LAK on r2SCAN geometries gives an H atom (neighbours Ga at 1.61 Å (which has 3 O), Zn at 1.72 Å (3 O); nearest O at 2.54 and 2.77 Å) at an O vacancy holding one H (charge +1; as H on metal; the missing O was bonded to 2 Ga and 1 Zn; nearest metals Ga at 1.7 Å, Zn at 1.8 Å, Ga at 2.1 Å, Zn at 3.6 Å and In at 3.6 Å) in amorphous InGaZnO4 (cooled at 3 K/ps) (remark: such values missed their lab check, which had only other elements; a learned potential made the glass; includes a lasting rearrangement of the glass) a ²H QCC (C_Q) of 0.103 MHz and an asymmetry parameter η of the electric field gradient tensor of 0.12.